First-principles data

B1 AgBr by PBEsol => longitudinal speed of sound in a polycrystal 3.117 km/s, transverse speed of sound in a polycrystal 1.241 km/s, elastic Debye temperature 147.6 K [experimental value: longitudinal speed of sound 3.06 km/s (low temperature, LA phonon velocity near zone centre), Debye temperature 140 K (calorimetric, fit at T near theta/2)]
B2 MgAu (space group Pm-3m) by PET-OMAD-S (machine-learned potential) => longitudinal speed of sound in a polycrystal 3.464 km/s, transverse speed of sound in a polycrystal 1.726 km/s, elastic Debye temperature 223.2 K